DFT results

According to r2SCAN, rhombohedral AlCaCu2 [R3m] has a calculated energy gap of 0.00 eV. At the PBEsol level, rhombohedral AlGa2Rh4Y [R-3m] shows a bulk modulus B of 168 GPa. According to HSE06, Al substituting for Zn in Sc2TiZnN [P2/m] (1 in 6) has a substitution energy of -0.53 eV. According to PET-MAD-S 1.6 (machine-learned potential), monoclinic CHf6Ni2O [C2/m] has a bulk modulus B of 153 GPa. According to PBEsol, cubic MnSb2(0 0 1) surface [Pa-3] (9.7 Å film) has an avg. NN distance r_NN of 2.625 Å, a z_max − z_min of the slab's atomic positions of 7.125 Å and a smallest interatomic separation of 2.527 Å. According to r2SCAN+rVV10, tetragonal Mn3Ni2(1 1 0) surface [P4/mmm] (7.8 Å film) has an E_vac − E_F of 4.45 eV. At the PBEsol level, Mn on the Co site in tetragonal CoCu7 [P4/mmm] (1 in 4) shows a density of states within about 0.4 eV of the Fermi energy of 0.637 states/eV per atom, a DOS spin polarization near E_F of -49.82 %, a total spin moment per cell of 7.107 μB and a maximum atom-resolved spin moment of 3.580 μB. At the TM level, a neutral Sn-on-Pb antisite defect (site 2 of 3) in tetragonal Pb3Se2SnTe2 [P4mm] (32-atom cell, from the pure elements) (remark: doubtful: it includes the strain energy of another functional's geometry) shows a defect formation enthalpy ΔH_f of 0.28 eV. At the HSEsol level, a (110) film of Cs2NaScH6 (about 9 Å thick, with I for the outermost H) (remark: doubtful: this k-mesh is coarse for a metal) shows an E_vac − E_F of 3.19 eV. According to PET-OMat-S (machine-learned potential), orthorhombic Ge3Ti2Zn [Amm2] has an average volume per atom of 16.0 Å^3/atom. At the DSH level, Se on the O site (site 3 of 4) in monoclinic Be2La2O5 [C2/c] (1 in 20) shows a calculated largest eigenvalue gap in the neighborhood of the Fermi level of 5.886 eV and a calculated energy gap between occupied and unoccupied states of 5.886 eV. According to GAM, tetragonal Ag8Au(1 0 0) surface [I4/mmm] (4.3 Å film) (remark: doubtful) has a density of states within about 0.2 eV of the Fermi energy of 0.285 states/eV per atom. According to LDA, monoclinic BrCl2Lu [C2/m] has an average volume per atom of 27.7 Å^3/atom. According to HSE06, a neutral vacancy on the Pd sublattice (site 2 of 2) in tetragonal Pd3Zr [I4/mmm] (32-atom cell) has a density of states within about 0.4 eV of the Fermi energy of 0.303 states/eV per atom. At the r2SCAN level, hexagonal AlCuMg3Y3Zn [P-6] shows a cell length a of 7.477 Å and a unit-cell parameter c of 4.196 Å. At the vdW-DF-cx level, an ultrathin sheet of monoclinic Cl6HgIr [C2] (2 layers) (remark: doubtful) shows an E_vac − E_F of 6.76 eV. At the r2SCAN level, hexagonal Co3Zn(11-20) surface [P-6m2] (7.5 Å film) shows an E_vac − E_F of 4.38 eV. At the HSEsol level, a neutral Cu-on-In antisite defect in tetragonal CuIn2Nb [P4/mmm] (32-atom cell) shows a density of states within about 0.4 eV of the Fermi energy of 0.247 states/eV per atom. At the HSE06+D3 level, an ultrathin sheet of monoclinic Hf3SSe9Zr2 [Cm] (1 layer) shows a calculated smallest direct gap of 1.319 eV. According to PBEsol, tetragonal Al4Fe5W(1 0 1) surface [P4/mmm] (11.3 Å film) has a density of states within about 0.2 eV of the Fermi energy of 0.847 states/eV per atom, a DOS spin polarization near E_F of -30.28 % and a maximum atom-resolved spin moment of 2.664 μB. At the HSE06 level, La on the Sc site (site 1 of 2) in hexagonal C2InSc4Sn [P-6m2] (1 in 16) shows a substitution energy of 1.92 eV. At the WC level, monoclinic O4SbV(0 0 1) surface [P2_1/c] (10.3 Å film) (remark: not the ground state) shows a net magnetic moment μ of 0.16 μB/atom. At the HSE06+D3(BJ) level, monoclinic HfSe5TaTeZr [Cm] shows a formation energy from the elements of -1.20 eV atom⁻¹. According to r2SCAN+SOC, Br on the Te site (site 1 of 2) in tetragonal AsSc4Te3 [I4/mmm] (1 in 12) (remark: doubtful: it includes the strain energy of another functional's geometry) has a substitution energy of 0.40 eV.